(4 1 1) Ba3Ta4O12 surface (space group #229) / r²SCAN / surface energy: 1.23 J/m2
Fe5Al4Si (space group #123) / r²SCAN / ratio of the second-greatest to the greatest of the three principal plasma energies: 1 / share of sunlight that a flat surface absorbs: 46 % / transmittance of daylight through a film 10 nm thick: 27 % / plasmonic quality −ε1/ε2 at 633 nm: 0.00 / reflectance at 633 nm: 50 % / contrast of the reflectance between polarisations at 633 nm: 3 points